Simulation summary

Formula	Case	Method	Remark	Shortest O(adsorbate)-Cu(surface) bond length [angstrom]
O3 adsorbed on bare Cu(110)	coverage 0.93 per nm², intact	rev-vdW-DF2	at best metastable, as a reacted form is lower in r2SCAN+rVV10	1.95